Calculated properties

Calculations on one H2O molecule in a-MgSiO$_{3}$ (at one cell's lowest site, centred 2.4 Å from the nearest atom of the undisturbed glass, closest contact H to O 1.79 Å) with rev-vdW-DF2 on r2SCAN+rVV10 geometries (remark: not checked against measurements; a learned potential made the glass; for the intact gas, which may also react with the glass) yield an E(host + dissolved gas) − E(host) − E(free gas) of -0.72 eV. Calculations on an extra Co atom in amorphous GeO2 (charge 0, mean over cells' lowest sites) with DD-PBE0 on r2SCAN geometries (remark: not checked against measurements; a learned potential made the glass) yield a solution energy relative to a free Co atom of -3.37 eV. Calculations on one P atom captured by the Au monovacancy in purple plague in No. 225 (P next to 8 Al, including the vacancy's formation, P taken from P2 gas, removed Au referred to the pure element) with r2SCAN (remark: not checked against measurements) yield a solution energy without ZPE correction of -0.03 eV and a dissolution energy including zero-point vibrational energy of -0.01 eV. With PBEsol on rescaled r2SCAN geometries, we obtain for a $\mathrm{B_{i}}$ center in Ta$_{4}$N$_{5}$ in No. 87 (most stable site, B next to 3 N, B taken from B2H6 with release of H2) (remark: not checked against measurements) a solution energy without ZPE correction of 2.85 eV and a dissolution energy with r2SCAN zero-point correction of 2.56 eV. Calculations on Rh on Cu's site in Cu in Fm-3m with r2SCAN (remark: not checked against measurements) yield an E$_{sol}$(Rh) vs. bulk Rh of 0.00 eV. Calculations on Ge on Zr's site in ZrC in Fm-3m with RPBE on r2SCAN geometries (remark: not checked against measurements) yield a solution energy of Ge relative to bulk Ge and bulk Zr of 6.43 eV. Calculations on one Cl atom captured by the W monovacancy in tungsten disilicide in No. 139 (Cl next to 5 Si, including the vacancy's formation, Cl taken from Cl2 gas, removed W referred to the pure element) with r2SCAN (remark: not checked against measurements; vacancy energies converge slowly with the cell's size in this crystal) yield a solution energy without ZPE correction of 6.04 eV and a dissolution energy including zero-point vibrational energy of 6.07 eV. Calculations on a $\mathrm{Ir_{B}}$ center in niobium diboride in No. 191 with r2SCAN (remark: not checked against measurements; the ideal crystal is unstable in this method) yield a solution energy of Ir relative to bulk Ir and bulk B of 2.06 eV. Calculations on a $\mathrm{K_{Ni}}$ center in nickel disilicide in No. 225 with r2SCAN (remark: not checked against measurements) yield a solution energy of K relative to bulk K and bulk Ni of 8.89 eV. Calculations on a $\mathrm{Ir_{Mo}}$ center in molybdenum phosphide in No. 187 (rich limits set by the pure elements or spontaneous vacancies, ignoring other compounds) with r2SCAN (remark: not checked against measurements) yield a solution energy of Ir under Mo-rich conditions, relative to bulk Ir of 1.68 eV and a solution energy of Ir under P-rich conditions, relative to bulk Ir of 0.26 eV. With r2SCAN+rVV10 on rescaled r2SCAN geometries, we obtain for a $\mathrm{S_{i}}$ center in platinum dialuminide in No. 225 (most stable site, S takes a site of Pt and pushes that atom out, S next to 8 Al, host Pt displaced off the lattice sites, S taken from S2 gas) (remark: not checked against measurements; the lowest interstitial has a host atom off its site, which may take a high barrier to reach; in the undisturbed crystal it would dissolve less, bind to vacancies much more strongly and perhaps move faster) a solution energy without ZPE correction of -1.01 eV and a dissolution energy with r2SCAN zero-point correction of -1.00 eV. Calculations on a substitutional Be impurity in cubic Ag in Fm-3m with r2SCAN (remark: not checked against measurements) yield an E$_{sol}$(Be) vs. bulk Be of 1.04 eV.